Q: What does DFT (LDA) give for wurtzite ZnO with yttrium substituted on 12.5% of cation sites and a compensating cation-vacancy concentration of 6.25% of cation sites (stress-free, one quasi-random Zn39Y6O48 cell) (remark: not checked against measurements)?
A: The c-axis longitudinal speed of sound under open-circuit conditions is 6.13 km s⁻¹.

Q: What does DFT-r2SCAN give for (Be, Ti)-codoped w-AlN with Be on 4.17% and Ti on 4.17% of cation sites (stress-free, one quasi-random Al44Be2Ti2N48 cell)?
A: The c-axis longitudinal speed of sound under open-circuit conditions is 10.85 km s⁻¹.